First-principles data

Ca2SnS3 (space group Immm) by r²SCAN => mean electronic relative permittivity 7.923, long-wavelength refractive index (mean over directions) 2.815
CsIBr6 (space group R-3m) by LDA (remark: doubtful) => mean electronic relative permittivity 9.659, long-wavelength refractive index (mean over directions) 3.108
Mg2S3O (space group P2_1) by r²SCAN => mean electronic relative permittivity 5.113, long-wavelength refractive index (mean over directions) 2.261
Cs4SSe (space group R-3m) by r²SCAN => mean electronic relative permittivity 3.288, long-wavelength refractive index (mean over directions) 1.813, birefringence (extraordinary less ordinary index) 0.001
Hg3Al3S3I2Br (space group P31m) by SOGGA (remark: doubtful) => mean electronic relative permittivity 6.562, long-wavelength refractive index (mean over directions) 2.562
LiNbOsPb (space group F-43m) by LDA (remark: doubtful) => mean electronic relative permittivity 27.92, long-wavelength refractive index (mean over directions) 5.284
ordered AlP0.6Sb0.4 (space group R3m) by r²SCAN+D3(BJ) (remark: doubtful) => mean electronic relative permittivity 8.557, long-wavelength refractive index (mean over directions) 2.925
SrGeN2O8 (space group C2/m) by r²SCAN+D3(BJ)-ATM => mean electronic relative permittivity 3.303, long-wavelength refractive index (mean over directions) 1.817
Cs6OSe2 (space group P-3m1), on the lattice of Cs6OPo2 by r²SCAN => mean electronic relative permittivity 3.721, long-wavelength refractive index (mean over directions) 1.929
CuNbO3 (space group C2/m) by r²SCAN+D3(BJ) (remark: doubtful) => mean electronic relative permittivity 5.780, long-wavelength refractive index (mean over directions) 2.404
Be3HgTe4 (space group P-43m) by r²SCAN (remark: doubtful) => mean electronic relative permittivity 8.161, long-wavelength refractive index (mean over directions) 2.857
ordered Rb2Se0.5S2.5 (space group Cm) by GGA-PBEsol (remark: doubtful) => mean electronic relative permittivity 4.532, long-wavelength refractive index (mean over directions) 2.129